Simulation summary

With r2SCAN-D4//ωB97X-D3(BJ), we obtain for electron-impact dissociative attachment of AlCl(NH3) gas forming Al(NH3) and Cl⁻ (remark: not checked against measurements; a structure keeps a stray imaginary mode) a thermochemical threshold Eth(0 K) of 1.52 eV.
With r2SCAN-D4//ωB97X-D3(BJ), we obtain for NH2⁻ formation from gaseous Sn(NH2)4 by electron-induced ion-pair dissociation, leaving Sn(NH2)3⁺ (remark: not checked against measurements; a structure keeps a stray imaginary mode) a thermochemical threshold Eth(0 K) of 9.04 eV.
With ωB97M-V//ωB97X-D3(BJ), we obtain for the gas-phase ion-pair formation e⁻ + CF3C≡CF → CF3CC⁺ (rearranged) + F⁻ + e⁻ (parent molecule: tetrafluoropropyne) (remark: not checked against measurements) a thermochemical threshold Eth(0 K) of 12.26 eV.
With PBE0-D3(BJ)//ωB97X-D3(BJ), we obtain for the gas-phase dissociative ionization e⁻ + TiF3(NMe2) → TiF2(NMe2)⁺ + F + 2 e⁻ (remark: not checked against measurements) a thermochemical threshold Eth(0 K) of 13.19 eV.
With r2SCAN-D4//ωB97X-D3(BJ), we obtain for the gas-phase dissociative ionization e⁻ + Ir(acac)(cod) → Ir(cod) + acac⁺ (rearranged) + 2 e⁻ (acac: acetylacetonato, cod: 1,5-cyclooctadiene) (remark: not checked against measurements) a thermochemical threshold Eth(0 K) of 13.57 eV.
Calculations on the gas-phase dissociative ionization e⁻ + IrCp(C4H6) → IrCp⁺ + 1,3-C4H6 + 2 e⁻ (ligand: butadiene) with ωB97M-V//ωB97X-D3(BJ) (remark: not checked against measurements) yield a thermochemical threshold Eth(0 K) of 11.04 eV.
Calculations on the gas-phase ion-pair formation e⁻ + ZnMe(OMe) → ZnMe⁺ + OCH3⁻ + e⁻ with B2GP-PLYP-D3(BJ)//ωB97X-D3(BJ) (remark: not checked against measurements) yield a thermochemical threshold Eth(0 K) of 9.47 eV.
Calculations on the gas-phase ion-pair formation e⁻ + GeF(NH2) → Ge(NH2)⁺ + F⁻ + e⁻ with PBE0-D3(BJ)//ωB97X-D3(BJ) (remark: not checked against measurements) yield a thermochemical threshold Eth(0 K) of 9.04 eV.
Calculations on electron-impact dissociative attachment of SiHF2 gas forming SiHF and F⁻ with ωB97M-V//ωB97X-D3(BJ) (remark: not checked against measurements) yield a thermochemical threshold Eth(0 K) of 1.71 eV.
With B2GP-PLYP-D3(BJ)//ωB97X-D3(BJ), we obtain for F⁻ formation from gaseous CHFBrI by electron-induced ion-pair dissociation, leaving CHBrI⁺ (remark: not checked against measurements) a thermochemical threshold Eth(0 K) of 8.92 eV.
Calculations on the gas-phase ion-pair formation e⁻ + ReO(OMe) → ReO⁻ + OCH3⁺ (rearranged) + e⁻ with CCSD(T)//ωB97X-D3(BJ) (remark: not checked against measurements; some of this molecule's thresholds have a large triples correction) yield a thermochemical threshold Eth(0 K) of 10.21 eV.
Calculations on electron-impact ion-pair formation of Pt⁺ and F⁻ from gas-phase PtF with r2SCAN-D4//ωB97X-D3(BJ) (remark: not checked against measurements; includes a large, rough spin-orbit shift) yield a thermochemical threshold Eth(0 K) of 9.51 eV.